Calculated properties

ZrCl (space group P-3m1) | vdW-DF3-opt2 | theoretical band gap 0.00 eV
silver hexacyanoiridate(III) (space group Im$\bar{3}$m, No. 229) | DFT-r2SCAN | static dielectric constant 2.2
Sc7Zr3Si6 (space group Amm2) | DFT-r2SCAN | formation energy -0.82 eV/atom
Hg$_2$Mo$_2$O$_7$ (space group P$\bar{1}$, No. 2) | DFT-HSE06 | theoretical band gap 3.03 eV
Rh6Sn5B2 (space group P-62m) | DFT-r2SCAN | density 9.71 g/cm³ | energy above competing phases -13 meV/atom | cohesive energy 5.19 eV/atom | states at Fermi level 0.25 per eV per atom
NaCu2NbS4 (space group Ama2) | DD-r²SCANH with spin-orbit coupling | excess of the least direct gap over the band gap by DD-r2SCANH 0.05 eV
Ca3In (space group Pm-3m) | DFT-PBEsol | formation energy -0.24 eV/atom
LiBF4 (space group Pmn21) | DFT-HSE06 | theoretical least direct gap 11.60 eV
NaCd$_2$SbTe (space group P3m1, No. 156) | DFT-r2SCAN | formation energy -0.51 eV/atom
TlBaSe$_2$ (space group I$\bar{4}$2m, No. 121) | derived from perturbation theory for the dielectric response (r²SCAN) | largest principal refractive index 2.98 | mean Born charge of Tl 2.62 e
NaNbMoO$_6$ (space group R3, No. 146) | r²SCANh | theoretical least direct gap 3.56 eV | density 4.47 g/cm³
NdTiNbO$_6$ (space group P2$_1$2$_1$2$_1$, No. 19) | DFT-r2SCAN | static dielectric constant 73.8 [expt.: NdTiNbO6 (Pnma): static permittivity 52 (ceramic, at 4.93 GHz)]
Pb$_5$Te$_3$I$_4$ (space group P$\bar{1}$, No. 2) | r²SCAN+rVV10 | density 6.73 g/cm³ | energy above competing phases 54 meV/atom | cohesive energy 2.96 eV/atom
KMgP (space group P4/nmm, No. 129) | DFT-r2SCAN | formation energy -0.81 eV/atom
Na2Cu2ZrS4 (space group C2/m) | r²SCAN+rVV10 | volume 18.2 Å³/atom
MoN2H2 (space group R3m) | vdW-DF3-opt2 | magnetic moment 0.00 μB/atom